| Formula | Symmetry | System | Functional | Remark | Result |
|---|---|---|---|---|---|
| ordered W0.5Mo0.5N | P3m1 | +3.6% uniaxial strain parallel to [11-20] | DFT-PBE | - | density of states within about 0.2 eV of the Fermi level 0.353 states/eV per atom; energy relative to the unstrained cell 19.68 meV/atom; uniaxial stress, positive in tension 16.29 GPa |
| ordered Zr0.5Ti0.5N | R-3m | - | optB88-vdW | - | density of states within about 0.2 eV of the Fermi level 0.411 states/eV per atom; mean Fermi velocity 6.526 10⁵ m/s |
| TaV2MoSe6 | R3 | +1.5% biaxial strain in the (0001) plane | revTPSS | doubtful | density of states within about 0.2 eV of the Fermi level 0.328 states/eV per atom; largest spin moment on one atom 2.048 μB |
| AlHf2Be2Sb | P-6m2 | - | DFT (LDA) | - | density of states within about 0.2 eV of the Fermi level 0.164 states/eV per atom |